DFT results

trigonal AsGa3Sb2 [P3m1], Sn(Sb) center (site 1 of 2), biaxially strained by +3% in the (0001) plane ({111} in cubic notation), substituted fraction 1/8 by LDA → substitution energy 0.62 eV
orthorhombic ClGaTe [Pnnm] by PET-OMat-S+D3(BJ) (machine-learned potential) → formation energy -0.82 eV per atom
rhombohedral GaN2Sc [R-3m] by mBJ → theoretical widest gap near the Fermi level 2.451 eV, theoretical gap between filled and empty levels 2.451 eV
GaAl5As4Sb2 [P1], Si substituting for Al (site 3 of 5), 1 in 10 by GGA-PBE (remark: doubtful: it includes the strain energy of another functional's geometry) → substitution energy 1.85 eV
fcc Pt(110) surface, 4.2 Å thin film by r²SCAN → work function 5.32 eV; vs observed: work function 5.67 eV (single crystal, (110) face)
S2Se2SnTi, nanosheet by PET-MAD-S 1.6 (machine-learned potential) → energy of mixing from TiSnS4 and TiSnSe4 as such sheets -2.155 meV/atom
TiVO4 [Cmmm], neutral O vacancy (next to 2 Ti and 1 V), 24-atom cell, from the pure elements by GGA-PBEsol → formation energy 4.28 eV
trigonal CNbTa [P3m1] by r²SCAN → volume 14.0 Å³ per atom
TaNbAsP [Imm2] by MACE-MPA-0 (machine-learned potential) → bulk modulus 200 GPa
monoclinic AlO6Y3(010) surface [Cm], 6.9 Å thin film by revPBE → theoretical smallest direct gap 3.399 eV
hexagonal NbSeTe [P-6m2], O(i)^× center, 24-atom cell, μi = μi(pure element) by PBE+D3(BJ) → formation energy -2.22 eV
rock-salt SZn [Fm-3m] by GGA-PBEsol (remark: doubtful) → density of states within about 0.4 eV of the Fermi level 0.127 states/eV per atom